SnCrO2 [No. 166], point defect S_O, site fraction 1/14 / r²SCAN / substitution energy 3.1 eV
Cd8S3Se5 [No. 156], point defect v_S^× (site 3 of 3), 48-atom supercell, referenced to the pure elements / r2SCAN+SOC (remark: doubtful: it includes the strain energy of another functional's geometry) / defect formation energy 3.2 eV
Pb4NaB3N6 [No. 229] / r²SCAN / calculated band gap 0.0 eV
In9Rh2Ba [No. 191], point defect Ag_Rh, site fraction 1/4 / r²SCAN / substitution energy 2.2 eV
Sr4PSbICl [P2/m] / PBEsol / shear modulus (Hill average) 14.85 GPa / Young's modulus (Hill average) 37.77 GPa / highest zone-centre vibration of the computed cell 219.2 cm⁻¹ / Poisson's ratio (Hill average) 0.272 / longitudinal speed of sound in a polycrystal 3.431 km/s / transverse speed of sound in a polycrystal 1.920 km/s
Pt2GeSi [Pmc21] / MACE-MPA-0 (machine-learned potential) / lowest optical phonon at the zone centre (negative if imaginary) 11.44 cm⁻¹
Al2BAs3 [Imm2], (010) surface, 22.8 Å film / WC (remark: doubtful: it includes the strain energy of another functional's geometry) / surface energy 1.0 J/m2
GaInPd2Ti2 [No. 187], point defect v_Ga^×, 36-atom host supercell / mBEEF / density of states within about 0.4 eV of the Fermi level 0.702 states/eV per atom
Ti8CN4 [No. 166], point defect v_N^× (site 2 of 2), 26-atom host supercell / rMS-RPBEl / density of states within about 0.4 eV of the Fermi level 0.593 states/eV per atom
MnLi2TeO6(100) surface [No. 5], 9.5-Å-thick slab / PBEsol / surface energy 1.2 J/m2
Ir2TaZr [No. 123] / rMS-RPBEl / density of states within about 0.4 eV of the Fermi level 0.708 states/eV per atom
In2Zr4N(001) surface [No. 141], 13.8-Å-thick slab / HSE06 / density of states within about 0.2 eV of the Fermi level 0.549 states/eV per atom
Ni2TiSi2 [No. 139], point defect Al_Si, doped with 25% aluminum / r²SCAN / lattice constant a 3.597 Å / lattice constant c 10.06 Å / mean distance from the doped site to its 5 nearest neighbours 2.303 Å / change in volume per atom 2.328 %
wadsleyite (Mg2SiO4) [Imma] / DD-RSH-CAM / calculated widest gap near the Fermi level 8.945 eV / calculated gap between filled and empty levels 8.945 eV; vs measured: Mg2SiO4 (forsterite, olivine, Pnma): band gap 8.8 eV (approximate)
AlNiPt2Co2, (010)-cut slab, thickness ≈ 7 Å, indices referred to the ordered cell, Fe substituted for the outermost Al / HSE06 / calculated band gap 0.0 eV
ScCoFeGe2 [I-4m2], (100) surface, 3.9 Å film / r²SCAN / net moment 0.6 μB/atom
Cd3Ni(111) surface [No. 221], 7.1-Å-thick slab / r²SCAN / surface energy 0.7 J/m2
MoYN3 [No. 40] / PET-OMat-S (machine-learned potential) / shear modulus (Hill average) 57.14 GPa / Young's modulus (Hill average) 149.7 GPa / Poisson's ratio (Hill average) 0.310 / longitudinal speed of sound in a polycrystal 6.377 km/s / transverse speed of sound in a polycrystal 3.347 km/s / elastic Debye temperature 454.2 K
scheelite-type VLuO4, point defect Cu_V, site fraction 1/4 / r²SCAN / net spin moment of the cell 2 μB / largest spin moment on one atom 0.607 μB
BaZnO2 [Pnma], (100) surface, 9.0 Å film / PBEsol+D3(BJ) / electron affinity 0.8 eV
InAu5Pd6 [No. 71] / PBEsol / lowest optical phonon at the zone centre (negative if imaginary) 65.21 cm⁻¹
monoclinic Bi2Rh(010) surface, 13.6-Å-thick slab / r²SCAN / work function 4.3 eV
CrFe3Sb4 [P-3m1], (10-10) surface, 10.2 Å film / PBEsol / net moment 0.9 μB/atom
Sn2Ge2SSe7 [P1], Cl substituting for Se (site 6 of 7), 1 in 14 / rVV10 / substitution energy -1.3 eV
BiAuCa [No. 36], point defect Cd_Au, site fraction 1/8 / HSE06 / density of states within about 0.4 eV of the Fermi level 0.254 states/eV per atom
AlCu2(001) surface [No. 141], 11.1-Å-thick slab / PBEsol / density of states within about 0.2 eV of the Fermi level 0.277 states/eV per atom
IrBa2O4 [No. 139], point defect C_O (next to 1 Ir), site fraction 1/20 / SevenNet-l3i5 (machine-learned potential) / substitution energy 5.4 eV
Cu5Ni2Co3 [No. 156] / r²SCAN / lattice constant a 2.491 Å / lattice constant c 20.56 Å
MgZn2O3 [I-4m2], neutral H interstitial, 30-atom cell, from the pure elements / r²SCAN / defect formation energy 1.8 eV
Ga5AlZn2Ti4 [No. 8] / r²SCAN / energy of formation -0.5 eV/atom
K2AuCoO4 [Pm], Ni substituting for Co, 1 in 4 / r²SCAN / net spin moment of the cell 7 μB / largest spin moment on one atom 1.627 μB
Al2CuPtRu2(110) surface [No. 123], 8.5-Å-thick slab / GAM / density of states within about 0.2 eV of the Fermi level 1.002 states/eV per atom